Calculated properties

## a-HfO2 (6.7 OH/nm²), reaction O-H* + HfCpCl3 → O-HfCl3* + CpH (HfCpCl3 = trichloro(cyclopentadienyl)hafnium) at a full inhibitor layer of bis(dimethylamino)dimethylsilane (bound by SiMe2(NMe2)2 + H* → SiC4H12N* + C2H7N; 1.7 per nm²), less one molecule per cell,, 1.19 nm² cell
HSE06-D3(BJ)//r²SCAN+rVV10 results
remark: not checked against measurements; includes a rearrangement of the surface; one patch of a glass that a learned potential made; other bonds change too
reaction energy from the separated reactants to the adsorbed products: -1.85 eV

## reaction AlH(N(CH3)2)* → AlH* + N(CH3)2* on Al-terminated θ-CuAl2(001)
r²SCAN+rVV10//rev-vdW-DF2 results
remark: this method puts whole depositions too far uphill
reaction energy at infinite separation of the adsorbed species: 0.28 eV

## *TiNBr2 → *TiNBr + *Br on the N/Ti-terminated TiN(100) facet
rev-vdW-DF2 results
remark: this method puts whole depositions too far uphill
reaction energy at infinite separation of the adsorbed species: 1.13 eV

## SiH2Br(ads) → SiH2(ads) + Br(ads) on C54-TiSi2(131) (Si/Ti termination, a < b < c)
r²SCAN+rVV10//rev-vdW-DF2 results
remark: not checked against measurements
reaction energy at infinite separation of the adsorbed species: -1.05 eV

## otherwise H-covered 3C-SiC(001)-2×1, reaction C2H2(g) → C2H2* (addition to dangling bonds; one C atom bonds to each site) at the two atoms of one dimer (bare Si and bare Si), 1.52 nm² cell
HSE06-D3(BJ)//r²SCAN+rVV10 results
remark: not checked against measurements
reaction energy relative to the separated reactants: -3.87 eV

## CH* → C* + H* on Ir(111)
optB88-vdW//rev-vdW-DF2 results
remark: not checked against measurements
reaction energy at infinite separation of the adsorbed species: 0.50 eV

## amorphous Si3N4 with 4.3 NH2 and 4.3 NH per nm², reaction N-[C3H7Cl2Si]* + MoCl5 → N-MoCl4* + [C3H7Cl2Si]Cl at a full inhibitor layer of trichloro(propyl)silane (bound by Si(nPr)Cl3 + H* → SiC3H7Cl2* + HCl; 2.6 per nm²), less one molecule per cell,, 1.16 nm² cell
rev-vdW-DF2//r²SCAN+rVV10 results
remark: not checked against measurements; its edge-sharing tetrahedra may be unusually reactive; one patch of a glass that a learned potential made; the slab has a lower form
reaction energy from the separated reactants to the adsorbed products: -1.88 eV

## cyclo[CH2CH2CH2CH2CH2CH2CHCH]* → cyclo[CH2CH2CH2CHCH2CH2CHCH]* + H* on Ru(0001)
rev-vdW-DF2 results
remark: not checked against measurements
reaction energy at infinite separation of the adsorbed species: -0.06 eV

## Al–H bond scission of AlH* to Al* + H* over Cu(111)
rev-vdW-DF2 results
remark: this method puts whole depositions too far uphill
reaction energy at infinite separation of the adsorbed species: 0.23 eV

## elementary step NH3* + O* → NH2* + OH* on Al/Co-terminated CoAl(110)
optB88-vdW//rev-vdW-DF2 results
remark: not checked against measurements
reaction energy at infinite separation of the adsorbed species: 0.26 eV

## Al–Br bond cleavage (Al(N(CH3)2)3Br* → Al(N(CH3)2)3* + Br*) on the Al/Sc termination of Al3Sc(111)
r²SCAN+rVV10//rev-vdW-DF2 results
remark: this method puts whole depositions too far uphill
reaction energy at infinite separation of the adsorbed species: -0.12 eV

## hydrogenated amorphous silicon nitride (SiN:H) with 20% H (modelled as Si44N62H26), reaction Si-H + H2S → Si-SH + H2 of one molecule with one Si-H bond, at one 1.48 Å bond picked as typical, with the attacked Si bonded to 2 H and 2 N, and the leaving H to 1 Si
r²SCAN on r²SCAN+rVV10 geometries results
remark: the same calculation in r2SCAN+rVV10 missed its lab check on reaction energies; the glass is a bond-switching model
energy change on reaction (starting from the free gas and the empty glass, by-product lost to the gas phase, negative if energetically favoured): 0.46 eV

## amorphous WO3 with 4.1 × 10¹⁴ OH/cm² (model of W native oxide), reaction O-H* + HfCp2Cl2 → O-Hf(C5H5)Cl2* + CpH (HfCp2Cl2 = dichlorobis(cyclopentadienyl)hafnium), 1.46 nm² cell
optB88-vdW//r²SCAN+rVV10 results
remark: not checked against measurements; one patch of a glass that a learned potential made
reaction energy from the separated reactants to the adsorbed products: -0.99 eV
overall reaction energy, separated reactants to separated products: -0.47 eV
desorption energy of the gaseous by-product: 0.52 eV

## a-Al2O3 (7.2 OH/nm²), reaction Mo(CO)6 → Mo(CO)5* + CO at a full inhibitor layer of ethanethiol (bound by EtSH + OH* → C2H5S* + H2O; 4.5 per nm²), 1.11 nm² cell
optB88-vdW//r²SCAN+rVV10 results
remark: not checked against measurements; one patch of a glass that a learned potential made; the slab has a lower form
reaction energy from the separated reactants to the adsorbed products: 1.82 eV
overall reaction energy, separated reactants to separated products: 1.82 eV

## Cl-covered Au(111) (3.4 Cl atoms per nm² on the terrace), etch step *AuCl + *Cl → AuCl2(g) (the Au is an adatom, and takes Cl from the terrace), 1.16 nm² cell
RPBE//r²SCAN+rVV10 results
remark: not checked against measurements
reaction energy to the adsorbed products, before desorption: -0.77 eV
reaction energy to the adsorbed product in its most stable configuration found: -0.78 eV

## reaction CH2C(O)O* + O* → CHC(O)O* + OH* on the Rh(211) surface
r²SCAN+rVV10//rev-vdW-DF2 results
remark: not checked against measurements; the slab's lower magnetic state isn't used
reaction energy at infinite separation of the adsorbed species: -0.18 eV

## (001)-(2×1) surface of Si0.5Ge0.5 strained to silicon (−2.0%), hydrogen-terminated away from the reaction site, reaction Ge2H6(g) → GeH3* + GeH3* (dissociative adsorption; GeH3 goes to the Si atom and GeH3 to the Ge atom) at the two atoms of one dimer (bare Si and bare Ge), 2.36 nm² cell
HSE06-D3(BJ)//r²SCAN+rVV10 with a ωB97M-V cluster correction results
remark: not checked against measurements; one random arrangement of the alloy; other bonds change too; the product isn't quite the equation's
reaction energy relative to the separated reactants: -1.08 eV

## CHCHCHCHCCH* dissociation to CHCCHCHCCH* + H* at the (111) surface of molybdenum
r²SCAN+rVV10//rev-vdW-DF2 results
remark: not checked against measurements
reaction energy at infinite separation of the adsorbed species: -1.14 eV

## the reaction Ru(C6H6)* → Ru* + C6H6* on Ru/Si-terminated CsCl-type RuSi(110)
optB88-vdW//rev-vdW-DF2 results
remark: this method puts whole depositions too far uphill
reaction energy at infinite separation of the adsorbed species: 1.63 eV

## a-SiO2 (4.1 OH/nm²), reaction O-H* + MoOCl4 → O-MoOCl3* + HCl at a full inhibitor layer of ethanol (bound by EtOH + OH* → C2H5O* + H2O; 3.4 per nm²), less one molecule per cell,, 1.45 nm² cell
ωB97M-V//r²SCAN+rVV10 results
remark: not checked against measurements; one patch of a glass that a learned potential made; the separated products may be too high; the slab has a lower form
overall reaction energy, separated reactants to separated products: -0.11 eV

## splitting of chemisorbed SiHCl into adsorbed SiCl and a hydrogen adatom on Si-terminated NbSi2(10-12)
RPBE//rev-vdW-DF2 results
remark: not checked against measurements
reaction energy at infinite separation of the adsorbed species: -0.32 eV

## a-Ga2O3, reaction Ga-O + H2O → Ga-OH + H-O of one molecule with one Ga-O bond, at one 1.79 Å bond picked for a low product, with the attacked Ga bonded to 4 O, and the leaving O to 2 Ga at an angle of 103° to the bond
rev-vdW-DF2 on r²SCAN+rVV10 geometries results
remark: the same calculation in r2SCAN+rVV10 missed its lab check on reaction energies; a learned potential made the glass; other bonds change too; the search is unsure in glasses with a metal; the attacked bond doesn't fully break
E(product) − E(empty glass) − E(free molecule): -1.10 eV

## the reaction SiFI2* → SiFI* + I* on Si-terminated Mo3Si(110)
RPBE//rev-vdW-DF2 results
remark: not checked against measurements
reaction energy at infinite separation of the adsorbed species: 0.09 eV

## a-Si4O5N2, reaction Si-O + HF → Si-F + H-O of one molecule with one Si-O bond, at one 1.59 Å bond picked as typical, with the attacked Si bonded to 4 O, and the leaving O to 2 Si at an angle of 128° to the bond
r²SCAN on r²SCAN+rVV10 geometries results
remark: the same calculation in r2SCAN+rVV10 missed its lab check on reaction energies; a learned potential made the glass; the attacked bond doesn't fully break
E(product) − E(empty glass) − E(free molecule): 0.77 eV